First-principles data

| Compound | Case | Method | Formation energy [eV] |
|---|---|---|---|
| cubic Mg2Ge | neutral Cu interstitial, 24-atom supercell, Ge-rich conditions | r2SCAN | 1.17 |